Simulation summary

crystal; symmetry; system; theory; net moment [μB per atom]
CuNiCo2; Pmm2, orthorhombic; -1.2% equibiaxial strain in (001); DFT (PBEsol); 0.9
Cu2NiCo2; P3m1, trigonal; uniaxially strained by -1.5% along [0001]; DFT (PBEsol); 0.8